DFT results

When Cu₄ScS₄ (I-42m, no. 121) is calculated with DFT-r2SCAN, the colour CIELAB (L*) is 53, the colour CIELAB (a*) is 2, the colour CIELAB (b*) is -12 and the colour CIELAB (C*) is 13. When Ca₃Cu₃Al₈ (C2/m, no. 12) is calculated with DFT-r2SCAN, the colour CIELAB (L*) is 83, the colour CIELAB (a*) is 1, the colour CIELAB (b*) is 0.00 and the colour CIELAB (C*) is 2. We ran DFT-r2SCAN on NbW (Fd-3m, no. 227) and found that its colour CIELAB (L*) is 80, its colour CIELAB (a*) is 1, its colour CIELAB (b*) is 2 and its colour CIELAB (C*) is 2. We ran DFT-r2SCAN on Zr₂TaRu₅Si₂ (P4/mbm, no. 127) and found that its colour CIELAB (L*) is 77, its colour CIELAB (a*) is 0.00, its colour CIELAB (b*) is -2 and its colour CIELAB (C*) is 2. When Ti₂VAlC (P4/mmm, no. 123) is calculated with DFT-r2SCAN, the colour CIELAB (L*) is 78, the colour CIELAB (a*) is -3, the colour CIELAB (b*) is -1 and the colour CIELAB (C*) is 4. When DyOs2 (P63/mmc) is calculated with DFT-r2SCAN, the colour CIELAB (L*) is 83, the colour CIELAB (a*) is 2, the colour CIELAB (b*) is 4 and the colour CIELAB (C*) is 4. When HfNiGa (P-62m, no. 189) is calculated with DFT-r2SCAN, the colour CIELAB (L*) is 79, the colour CIELAB (a*) is -1, the colour CIELAB (b*) is 1 and the colour CIELAB (C*) is 1. We ran r2SCAN+U on Sr2CuRuO6 (I4/m) and found that its colour CIELAB (L*) is 61, its colour CIELAB (a*) is -2, its colour CIELAB (b*) is 0.00 and its colour CIELAB (C*) is 3. We ran DFT-r2SCAN on Pd₅Zn₆ (Immm, no. 71) and found that its colour CIELAB (L*) is 82, its colour CIELAB (a*) is 4, its colour CIELAB (b*) is 9 and its colour CIELAB (C*) is 9. When La₂W₂C₃ (C2/m, no. 12) is calculated with DFT-r2SCAN, the colour CIELAB (L*) is 72, the colour CIELAB (a*) is 4, the colour CIELAB (b*) is 3 and the colour CIELAB (C*) is 5. When Y₂PSe (R-3m, no. 166) is calculated with DFT-r2SCAN, the colour CIELAB (L*) is 46, the colour CIELAB (a*) is -8, the colour CIELAB (b*) is -18 and the colour CIELAB (C*) is 19. When Sr₂Rh₄PtB₄ (Fmmm, no. 69) is calculated with DFT-r2SCAN, the colour CIELAB (L*) is 76, the colour CIELAB (a*) is 4, the colour CIELAB (b*) is 10 and the colour CIELAB (C*) is 11. We ran DFT-r2SCAN on Co₈PdS₈ (Fm-3m, no. 225) and found that its colour CIELAB (L*) is 82, its colour CIELAB (a*) is -4, its colour CIELAB (b*) is -4 and its colour CIELAB (C*) is 6. We ran DFT-r2SCAN on Sc₅Mg₂Ir₂Pd (P4/mbm, no. 127) and found that its colour CIELAB (L*) is 77, its colour CIELAB (a*) is 2, its colour CIELAB (b*) is 6 and its colour CIELAB (C*) is 7. We ran DFT-r2SCAN on Nb₄W₃ (Cm, no. 8) and found that its colour CIELAB (L*) is 80, its colour CIELAB (a*) is 1, its colour CIELAB (b*) is 2 and its colour CIELAB (C*) is 2. When NbRh₆Ga₅ (Immm, no. 71) is calculated with DFT-r2SCAN, the colour CIELAB (L*) is 78, the colour CIELAB (a*) is -2, the colour CIELAB (b*) is 1 and the colour CIELAB (C*) is 3. We ran DFT-r2SCAN on Au5GeBi2 (Cm) and found that its colour CIELAB (L*) is 85, its colour CIELAB (a*) is -1, its colour CIELAB (b*) is 2 and its colour CIELAB (C*) is 3. When PdPt₆B₃ (P1, no. 1) is calculated with DFT-r2SCAN, the colour CIELAB (L*) is 78, the colour CIELAB (a*) is 2, the colour CIELAB (b*) is 2 and the colour CIELAB (C*) is 3. When SrAu₃Zn₂ (Cmcm, no. 63) is calculated with DFT-r2SCAN, the colour CIELAB (L*) is 87, the colour CIELAB (a*) is -4, the colour CIELAB (b*) is 6 and the colour CIELAB (C*) is 7. We ran DFT-r2SCAN on Li₂BaMg₂Si₂ (R-3m, no. 166) and found that its colour CIELAB (L*) is 71, its colour CIELAB (a*) is 2, its colour CIELAB (b*) is 1 and its colour CIELAB (C*) is 2. When BaAuBi (I4₁md, no. 109) is calculated with r2SCAN+rVV10, the colour CIELAB (L*) is 73, the colour CIELAB (a*) is 9, the colour CIELAB (b*) is 4 and the colour CIELAB (C*) is 10. We ran DFT-r2SCAN on Ta₄W₃Pt (Pmmm, no. 47) and found that its colour CIELAB (L*) is 83, its colour CIELAB (a*) is 0.00, its colour CIELAB (b*) is 7 and its colour CIELAB (C*) is 7. We ran DFT-r2SCAN on ScTi₂N₃ (Immm, no. 71) and found that its colour CIELAB (L*) is 63, its colour CIELAB (a*) is 37, its colour CIELAB (b*) is 33 and its colour CIELAB (C*) is 49. When HfTa3V8 (P3m1) is calculated with DFT-r2SCAN, the colour CIELAB (L*) is 83, the colour CIELAB (a*) is -1, the colour CIELAB (b*) is 0.00 and the colour CIELAB (C*) is 1. We ran DFT-r2SCAN on MgNb₂Rh₂ (P4/mbm, no. 127) and found that its colour CIELAB (L*) is 79, its colour CIELAB (a*) is 1, its colour CIELAB (b*) is 1 and its colour CIELAB (C*) is 2. We ran DFT-r2SCAN on Hf3Cu4Ga2 (C2/m) and found that its colour CIELAB (L*) is 75, its colour CIELAB (a*) is 1, its colour CIELAB (b*) is 7 and its colour CIELAB (C*) is 7. When CaAs₂P (P-1, no. 2) is calculated with DFT-r2SCAN, the colour CIELAB (L*) is 68, the colour CIELAB (a*) is -1, the colour CIELAB (b*) is -3 and the colour CIELAB (C*) is 4. When NiPdAl (P4/nmm, no. 129) is calculated with DFT-r2SCAN, the colour CIELAB (L*) is 76, the colour CIELAB (a*) is 3, the colour CIELAB (b*) is 2 and the colour CIELAB (C*) is 4. We ran DFT-r2SCAN on La₂Au₄GaAl₃ (P-4m2, no. 115) and found that its colour CIELAB (L*) is 79, its colour CIELAB (a*) is -3, its colour CIELAB (b*) is 5 and its colour CIELAB (C*) is 6. When La₃In₂Ge (P-3m1, no. 164) is calculated with DFT-r2SCAN, the colour CIELAB (L*) is 81, the colour CIELAB (a*) is 1, the colour CIELAB (b*) is 2 and the colour CIELAB (C*) is 3. When HfPd₇Ga₂ (I4/mmm, no. 139) is calculated with DFT-r2SCAN, the colour CIELAB (L*) is 82, the colour CIELAB (a*) is -2, the colour CIELAB (b*) is 1 and the colour CIELAB (C*) is 2. When Ca₂LaZn₄Si₄ (Immm, no. 71) is calculated with DFT-r2SCAN, the colour CIELAB (L*) is 73, the colour CIELAB (a*) is 2, the colour CIELAB (b*) is -8 and the colour CIELAB (C*) is 8.